DFT results

r2SCAN gives cleavage on the (10-11) plane of titanium (P6₃/mmc, No. 194) (cut across the 1.86 Å interlayer gap) (remark: in r2SCAN the structure is unstable, or nearly so, even before it's strained; r2SCAN probably overstates the clean faces' magnetism) an unrelaxed E_sep (opening δ = 1.4 Å) of 2.195 J m⁻², an unrelaxed E_sep (opening δ = 1.9 Å) of 2.949 J m⁻², an unrelaxed E_sep (opening δ = 2.6 Å) of 3.624 J m⁻², an unrelaxed E_sep (opening δ = 3.6 Å) of 4.032 J m⁻² and a decohesion energy for complete rigid separation of 4.132 J m⁻².

LDA on r2SCAN+rVV10 geometries predicts that the short-circuited TiN(111)/Pca2_1-ZrO₂(001)/TiN(111) heterostructure with each electrode terminated by its Ti plane (8 cation planes thick, rock-salt TiN strained to fit the film, abrupt single-domain model, polarization counted from cubic fluorite, with 1/2 O removed and 1/2 F added for each outermost cation at its top interface, polarized toward the top interface) (remark: not checked against measurements) has a normal component of the electric field within the film (negative if directed against the polarisation) of -0.8 MV/cm.